Simulation summary

Formula  System  Theory  Remark  Nearest-neighbour Mg–O distance, charge state +3 [angstrom]  Magnesium displacement from the lattice site in the +3 charge state [angstrom]
hafnon (hafnium(IV) silicate)  Mg$_\text{Si}$ defect  hybrid DFT (HSE06)  this charge state isn't settled  1.92  1.82